Simulation summary

We ran r²SCAN on a Ga atom (bonded to 4 O; to 5 O without the defect; 2.17 Å from the defect) at an O vacancy (charge +2; the missing O was bonded to 1 In, 2 Ga and 1 Zn; nearest metals In at 1.9 Å, Ga at 2.2 Å, Zn at 2.2 Å, Ga at 2.3 Å and Zn at 2.9 Å) in a-In–Ga–Zn–O with cation ratio In:Ga:Zn = 2:1:1 (remark: not checked against measurements; a learned potential made the glass; without the cell's charged background, about 0.2 eV higher per unit of positive charge; with the core hole its sign may differ) and found that its initial-state Ga 1s core-level shift (CLS) from the mean Ga binding energy in the defect-free film is -0.11 eV and its ΔE<sub>B</sub>(Ga 1s, initial state) with respect to the same site in the defect-free cell is 0.18 eV.